DFT results

| crystal | space group | system | method | computed junction material's electronic gap including spin–orbit effects [eV] |
|---|---|---|---|---|
| BeIn2SnAs2P2 | No. 42 | - | HSE06 with spin-orbit coupling, on the junction's k-mesh | 1.14 |
| In2Ga2GeSiAs4 | No. 44 | donors: 10, acceptors: 10, bias: 0.3 | HSE06 with spin-orbit coupling, on the junction's k-mesh | 0.87 |
| CdAlSbSe | No. 31 | donors: 5, acceptors: 5, bias: 0.3 | HSE06 with spin-orbit coupling, on the junction's k-mesh | 1.39 |
| Bi4Se3S3 | No. 26 | - | HSE06 with spin-orbit coupling, on the junction's k-mesh | 1.11 |
| CdGaAsS | No. 160 | donors: 5, acceptors: 5, bias: 0.3 | HSE06 with spin-orbit coupling, on the junction's k-mesh | 1.26 |
| ZnGa4As4S | No. 44 | donors: 5, acceptors: 5, bias: 0.3 | HSE06 with spin-orbit coupling, on the junction's k-mesh | 1.49 |
| chalcopyrite InAlAs2 | - | donors: 5, acceptors: 5, bias: 0.3 | HSE06 with spin-orbit coupling, on the junction's k-mesh | 1.47 |